formula; space group; functional; avg. Im ε_inter for λ from 800 to 2500 nm
monoclinic La4Rh2Pd5; #10; r2SCAN meta-GGA; 26
orthorhombic ScNiRhCu; #47; r2SCAN meta-GGA; 21
tetragonal Zr2Ir2Au; #127; r2SCAN meta-GGA; 41
orthorhombic Li2Ga; #63; r2SCAN meta-GGA; 9.3
rhombohedral Ba2RuCuGa6; #166; r2SCAN meta-GGA; 40
tetragonal Ti4NiRh; #123; r2SCAN meta-GGA; 43
Mg2Pd3Zn2; Cmmm; r2SCAN meta-GGA; 31
Co2MoAl; P4/mmm; r2SCAN meta-GGA; 34
tetragonal CaCuN; #123; r2SCAN meta-GGA; 6.4
Sc3Zn4Ge2; P-62m; r2SCAN meta-GGA; 23
hexagonal MgZrCu2; #194; r2SCAN meta-GGA; 30
hexagonal SmAuIn; #189; r2SCAN meta-GGA; 30
tetragonal MnPd4PtAs; #123; r2SCAN meta-GGA; 32
Ag2Au2Zn3; C2/m; r2SCAN meta-GGA; 38
cubic InTe (indium(II) telluride); #225; r2SCAN+rVV10; 0.00
trigonal VWC; #156; r2SCAN meta-GGA; 30